* BaCdOSe in P63mc, +1.5% biaxial strain in the (0001) plane, other dimensions held: r2SCAN+D4 E(ε) − E(0) 4.691 meV/atom, average in-plane stress (tensile positive) 1.921 GPa
* Hg₅Se₂Te₃ in R3m, no. 160, ε_[1-100] = +0.75%, uniaxial: SevenNet-l3i5 (machine-learned potential) E(ε) − E(0) 0.214 meV/atom, uniaxial stress (tension positive) 0.265 GPa
* Sn₂ZrF₈ in C2/m, no. 12, biaxial ε_∥ = -1.2%, (001) plane: rVV10 E(ε) − E(0) 0.922 meV/atom, average in-plane stress (tensile positive) -0.698 GPa
* Al₃GaC₂O₂ in Fmm2, no. 42, ε_[010] = -1.6%, uniaxial: r2SCAN+SOC E(ε) − E(0) 2.214 meV/atom, uniaxial stress (tension positive) -3.918 GPa
* NiPtCu₈ in P4/m, no. 83, biaxial ε_∥ = +0.8%, (001) plane: PET-MAD-S 1.6 (machine-learned potential) E(ε) − E(0) 0.730 meV/atom, average in-plane stress (tensile positive) 1.198 GPa
* MgGeN2 in R3m, +0.5% uniaxial strain along [0001]: rev-vdW-DF2 E(ε) − E(0) 0.240 meV/atom, uniaxial stress (tension positive) 1.394 GPa
* TiWCoCu in Pmmm, no. 47, ε_[001] = +1%, uniaxial: MACE-MPA-0 (machine-learned potential) E(ε) − E(0) 0.336 meV/atom, uniaxial stress (tension positive) 0.740 GPa
* AlSiP in P3m1, no. 156, biaxial ε_∥ = -4.5%, (0001) plane: PBEsol E(ε) − E(0) 53.93 meV/atom, average in-plane stress (tensile positive) -9.859 GPa
* LaRh2B2O in I4/mmm, +4.5% shear strain between [110] and [001]: PET-MAD-S 1.6 (machine-learned potential) E(ε) − E(0) 6.560 meV/atom, τ_shear 3.740 GPa
* BaSr₃O₄ in Pm-3m, no. 221, biaxial ε_∥ = -1%, (001) plane: r²SCAN E(ε) − E(0) 2.188 meV/atom, average in-plane stress (tensile positive) -1.967 GPa
* NiSi (nickel monosilicide) in Pmmn, no. 59, sheared by +1.5% between the [010] and [100] axes: PET-MAD-S 1.6 (machine-learned potential) E(ε) − E(0) 0.783 meV/atom, τ_shear 1.495 GPa
* In₃Al₂As₅ in R3m, no. 160, +4.5% [0001] uniaxial strain, lateral dimensions fixed: r²SCAN E(ε) − E(0) 19.77 meV/atom, uniaxial stress (tension positive) 5.203 GPa
* Sn₂Ge₄SiC in Fmm2, no. 42, ε_[001] = +1.6%, uniaxial: GFN1-xTB (tight binding) E(ε) − E(0) 1.123 meV/atom, uniaxial stress (tension positive) 1.014 GPa
* Mg₂ZnO₃ in I4/mmm, no. 139, ε_[110] = +2.4%, uniaxial: PBEsol E(ε) − E(0) 3.207 meV/atom, uniaxial stress (tension positive) 4.516 GPa
* Ga₂PSb in R3m, no. 160, ε_[0001] = +1.2%, uniaxial: PET-MAD-S 1.6 (machine-learned potential) E(ε) − E(0) 1.267 meV/atom, uniaxial stress (tension positive) 1.380 GPa
* Ga3P2As in I-4m2, -3% biaxial strain in the (001) plane, other dimensions held: PBEsol E(ε) − E(0) 24.61 meV/atom, average in-plane stress (tensile positive) -6.327 GPa
* CuAl in Pm-3m, +2.4% biaxial strain in the (001) plane: LDA (remark: doubtful) E(ε) − E(0) -6.421 meV/atom
* Ga₄NP₂As in Cm, no. 8, biaxial ε_∥ = +1.2%, (001) plane: GFN1-xTB (tight binding) E(ε) − E(0) 2.208 meV/atom, average in-plane stress (tensile positive) 1.424 GPa
* SrThCl₆ in R-3, no. 148, sheared by +0.75% between the [11-20] and [0001] axes: PBEsol E(ε) − E(0) 0.054 meV/atom, τ_shear 0.072 GPa
* Sr2OIBr in Ima2, +1.5% biaxial strain in the (100) plane: PBEsol E(ε) − E(0) 1.836 meV/atom, average in-plane stress (tensile positive) 0.632 GPa
* In₄BiSb₂Se in I-42m, no. 121, biaxial ε_∥ = +2%, (100) plane: PET-OMAD-S (machine-learned potential) E(ε) − E(0) 4.016 meV/atom, average in-plane stress (tensile positive) 0.873 GPa
* zinc-blende ZnSe in F-43m, no. 216, ε_[001] = +1.5%, uniaxial: Stillinger-Weber (force field) E(ε) − E(0) 0.962 meV/atom, uniaxial stress (tension positive) 0.911 GPa
* BeHg₃TeS₃ in R3m, no. 160, ε_[1-100] = -1.6%, uniaxial: PBEsol E(ε) − E(0) 0.940 meV/atom, uniaxial stress (tension positive) -0.766 GPa
* HfS₂ (hafnium(IV) sulfide) in R-3m, no. 166, ε_[0001] = -0.5%, uniaxial: SevenNet-l3i5+D3(BJ) (machine-learned potential) E(ε) − E(0) 0.094 meV/atom, uniaxial stress (tension positive) -0.265 GPa
* chalcopyrite LiInTe2 in I-42d, +1.6% biaxial strain in the (110) plane: PBEsol+D3(BJ) E(ε) − E(0) 2.091 meV/atom, average in-plane stress (tensile positive) 0.765 GPa
* SrO₂ (strontium dioxide) in C2/c, no. 15, biaxial ε_∥ = -0.75%, (001) plane: PET-OMat-S (machine-learned potential) E(ε) − E(0) 0.672 meV/atom, average in-plane stress (tensile positive) -0.916 GPa
* Sn₂HfSiO₆ in R3, no. 146, biaxial ε_∥ = -1%, (0001) plane: rVV10 E(ε) − E(0) 2.302 meV/atom, average in-plane stress (tensile positive) -2.378 GPa
* MgCdHg₃S₅ in R3m, no. 160, biaxial ε_∥ = -1.5%, (10-10) plane: r²SCAN E(ε) − E(0) 2.655 meV/atom, average in-plane stress (tensile positive) -1.116 GPa
* Ga₃AlBP₅ in R3m, no. 160, ε_[11-20] = -1.5%, uniaxial: PET-MAD-S 1.6+D3(BJ) (machine-learned potential) E(ε) − E(0) 1.962 meV/atom, uniaxial stress (tension positive) -2.293 GPa
* InGa2Al2As5 in I-4m2, +1.5% uniaxial strain along [110]: SevenNet-0 (machine-learned potential) E(ε) − E(0) 0.890 meV/atom, uniaxial stress (tension positive) 0.774 GPa
* Ga₃AlP₄ in R3m, no. 160, -2.4% [0001] uniaxial strain, lateral dimensions fixed: GFN1-xTB (tight binding) E(ε) − E(0) 5.592 meV/atom, uniaxial stress (tension positive) -3.443 GPa
* Pb₂CdSn₂S₅ in R-3m, no. 166, biaxial ε_∥ = -0.75%, (0001) plane: PBEsol E(ε) − E(0) 0.737 meV/atom, average in-plane stress (tensile positive) -0.660 GPa